First-principles data

PBEsol gives the band of the bend of OH bonded to Si (mixed with the C-C stretch of CH3 bonded to C; rock of CH3 bonded to C; 2 modes per cell) at the reacting site after the step O-SiMe3* + AlMe2(OiPr) → O-AlMe(OiPr)* + SiMe4 (earlier: SiMe3(NMe2) binds at O-H and loses NMe2 as HNMe2) on α-cristobalite SiO2(101) with a single-silanol density of 4.9 nm⁻² (1.6 nm² cell) (remark: such values missed their lab check in r2SCAN+rVV10; the product may have lower forms) a harmonic freq. (intensity-weighted avg.) of 1146 cm⁻¹.